DFT results

crystal & symmetry & system & theory & remark & ¹⁷⁷Hf isotropic hyperfine parameter a$_{iso}$ [MHz] & axial part (A∥ − A$_{iso}$)/2 of the ¹⁷⁷Hf hyperfine tensor [MHz] \\
\hline
monoclinic hafnia & P2$_{1}$/c, monoclinic & $\mathrm{Ba_{Hf}}$-$\mathrm{Ta_{Hf}}$ associate, charge -2, spin 1/2, about C1 symmetry, nucleus: Hf with 7 O at 2.05 to 2.25 Å, 3.49 Å from the atom with the most spin & r²SCAN on HSE06 geometries & hardly checked against measurements for such a metal; the isotropic part lacks core polarization & 5.27 & -0.24 \\